DFT results

1. La₅Cu₃GaSi₄BrF [R3m]: r²SCAN+rVV10 mean surface energy of the equilibrium shape 0.70 J/m², share of the equilibrium shape on its main form of face 63 %, flatness of the equilibrium shape 3.35, elongation of the equilibrium shape 1, sphericity of the equilibrium shape 0.72, formation energy of a 5 nm particle -1.023 eV per atom
2. Cr2B9P13 [Amm2]: r2SCAN shear modulus 141 GPa, Young's modulus 319 GPa
3. KTl4In5Se10 [I4/mcm], (100) surface: r²SCAN+rVV10 surface energy 0.34 J/m2
4. Ba8ScHf3Ta4O24 [Pm-3m]: r2SCAN volume 14.1 Å³/atom
5. W₆AlGe [Pmma]: r2SCAN net moment 0.00 μB/atom
6. HfTaN₃ [Pnma]: r2SCAN bulk modulus 293 GPa
7. Al7BN8 [Cm]: r2SCAN net moment 0.00 μB/atom
8. Ca2MgSnTe4 [R-3m]: the study of doping limits (r²SCAN+rVV10, against HSE06's band edges) p-type doping limit above the valence-band top -0.55 eV, n-type doping limit below the conduction-band bottom 1.23 eV